DFT results

According to HSE06 ΔSCF on r2SCAN+rVV10 geometries, a surface Hf atom (bonded to 7 O; 1.9 Å below the adsorbate-free surface's top heavy atom) beside reacted ClF3 (split into ClF2 (on Hf) and F (on Hf)) on HfO2(-111) (monoclinic, hydroxylated, 2.3 terminal OH nm⁻² + 2.3 bridging OH nm⁻²) (0.76 nm⁻² coverage) (remark: its lab check passed, but had no case like this; other products may be lower; less sure for a transition metal in a compound) has a Hf 4f7/2 core-level shift with respect to the substrate line of 0.16 eV.